Calculated properties

We ran RPBE//r²SCAN+rVV10 on the removal of one surface atom as RhCl3(g) on initially bare Rh(111), after adsorbing 8.0 Cl per nm² (0.75 nm² cell) (remark: not checked against measurements; an upper bound; r2SCAN+rVV10's magnetism here may be an artefact) and found that its removal energy (at the easiest site found, with any ligands taken from the surface) is 2.82 eV. We ran r²SCAN+rVV10 on the removal of one surface atom as NH3(g) on initially clean GaN(10-10) after adsorption of 8.1 H atoms per nm² (simulation cell with a 0.99 nm² cross-section parallel to the surface) (remark: not checked against measurements; an upper bound) and found that its removal energy (at the easiest site found, with any ligands taken from the surface) is 4.04 eV. We ran RPBE//r²SCAN+rVV10 on the removal of one surface atom as SiH3(g) on 4H-SiC(000-1) with one H on each top C atom, after adsorbing 12.2 H per nm² (simulation cell with a 0.98 nm² cross-section parallel to the surface) (remark: not checked against measurements; a rebuilt layer, which a real surface needn't reach; an upper bound; on the hexagonally stacked one of this polytype's two terraces) and found that its removal energy (at the easiest site found, with any ligands taken from the surface) is 2.74 eV. We ran HSE06//r²SCAN+rVV10 on the removal of one surface atom as GeF2(g) on Ge(100)-(2×1), with one Cl on each dimer atom, after replacing 1.6 Cl per nm² by F (1.28 nm² cell) (remark: not checked against measurements; an upper bound) and found that its removal energy (at the easiest site found, with any ligands taken from the surface) is 2.54 eV. We ran HSE06//r²SCAN+rVV10 on the removal of one surface atom as SiF2(g) on initially bare Si(111), with adatoms and rest atoms (2×2), after adsorbing 19.5 F per nm² (1.53 nm² cell) (remark: not checked against measurements; a rebuilt layer, which a real surface needn't reach; an upper bound) and found that its removal energy (at the easiest site found, with any ligands taken from the surface) is 1.77 eV. When the removal of one surface atom as CF2(g) on initially bare diamond(100), with symmetric dimers (2×1), after adsorbing 7.9 HF per nm² (simulation cell with a 1.01 nm² cross-section parallel to the surface) is calculated with rev-vdW-DF2//r²SCAN+rVV10 (remark: not checked against measurements; an upper bound; r2SCAN+rVV10's magnetism here may be an artefact), the removal energy (at the easiest site found, with any ligands taken from the surface) is 8.40 eV. When the removal of one surface atom as Au(g) on bare Au(100) following fluorine adsorption, 0.7 × 10¹⁴ cm⁻² F added (simulation cell with a 1.34 nm² cross-section parallel to the surface) is calculated with RPBE//r²SCAN+rVV10 (remark: not checked against measurements; an upper bound), the removal energy (at the easiest site found, with any ligands taken from the surface) is 2.69 eV. We ran r²SCAN+rVV10 on the removal of one surface atom as SrBr2(g) on bare tetragonal SrTiO$_{3}$(001), SrO-ended, after 2.5 O per nm² were each replaced by 2 Br (simulation cell with a 1.21 nm² cross-section parallel to the surface) (remark: not checked against measurements; a rebuilt layer, which a real surface needn't reach; an upper bound) and found that its removal energy (at the easiest site found, with any ligands taken from the surface) is 3.66 eV. We ran rev-vdW-DF2//r²SCAN+rVV10 on the removal of one surface atom as H2O(g) on HF-treated Al$_{2}$O$_{3}$(1-102) (alpha phase, bare before treatment, 8.2 molecules adsorbed per nm²) (simulation cell with a 1.22 nm² cross-section parallel to the surface) (remark: not checked against measurements; an upper bound) and found that its removal energy (at the easiest site found, with any ligands taken from the surface) is 2.60 eV. We ran HSE06//r²SCAN+rVV10 on the removal of one surface atom as YBr3(g) on initially bare bixbyite Y$_{2}$O$_{3}$(111) surface after replacement of 1.5 O/nm² with Br (2 Br per O replaced) (simulation cell with a 1.94 nm² cross-section parallel to the surface) (remark: not checked against measurements; an upper bound) and found that its removal energy (at the easiest site found, with any ligands taken from the surface) is 6.93 eV.